First-principles data

r²SCAN+rVV10 gives the removal of one surface atom as SiF4(g) on 4H-SiC(0001̄) (top C atoms each bonded to one H) after replacing 12.2 H/nm² with F (surface unit cell of 0.98 nm²) (remark: not checked against measurements; a rebuilt layer, which a real surface needn't reach; an upper bound; its electronic state is in doubt; on the hexagonally stacked one of this polytype's two terraces) a removal energy at the easiest site found, with any ligands taken from the surface of 8.72 eV.

r²SCAN+rVV10 predicts that the removal of one surface atom as TiF4(g) on initially bare tetragonal SrTiO3(001), TiO2-ended, after replacing 5.0 O per nm² by 2 F each (1.21 nm² cell) (remark: not checked against measurements; a rebuilt layer, which a real surface needn't reach; an upper bound; the slab may be too thin) has a removal energy at the easiest site found, with any ligands taken from the surface of 6.52 eV.

r²SCAN+rVV10 gives the removal of one surface atom as SiBr4(g) on initially bare Si(111)-(2×2) adatom–rest-atom surface after adsorption of 3.9 HBr per nm² (surface unit cell of 1.53 nm²) (remark: not checked against measurements; a rebuilt layer, which a real surface needn't reach; an upper bound) a removal energy at the easiest site found, with any ligands taken from the surface of 4.70 eV.

RPBE//r²SCAN+rVV10 predicts that the removal of one surface atom as GeCl(g) on Ge(111) whose top Ge atoms each carry one Cl, after 0.8 O per nm² have adsorbed (surface unit cell of 1.25 nm²) (remark: not checked against measurements; a rebuilt layer, which a real surface needn't reach; an upper bound) has a removal energy at the easiest site found, with any ligands taken from the surface of 1.70 eV.